formula & symmetry & system & method & surface relaxation Δz of the outer Si atoms (relative to the slab center, outward positive) [Å] \\
\hline
ZrVSi & P4/nmm & (101) surface, ending in half a plane of Si over V & r²SCAN & -0.12 \\